DFT results

Q: What does HSE give for Nb₂Pd in I4/mcm?
A: The minimum optical phonon frequency ω_min at the Γ point (imaginary modes negative) is 66.02 cm⁻¹.

Task: estimate the r²SCAN result for AgCu₂SbO₄ in I4̄2m (remark: doubtful: it relaxed to a cell whose proportions differ from the given one's by over 8%).
Answer: minimum optical phonon frequency ω_min at the Γ point (imaginary modes negative) -86.24 cm⁻¹

Q: What does r²SCAN give for Ba₂CuAgCd₂S₅ in Cm (+1.5% biaxial strain in the (001) plane)?
A: The minimum optical phonon frequency ω_min at the Γ point (imaginary modes negative) is 42.82 cm⁻¹.

Task: estimate the rVV10 result for Ti₃S₂Se₄ in P3m1.
Answer: minimum optical phonon frequency ω_min at the Γ point (imaginary modes negative) 24.90 cm⁻¹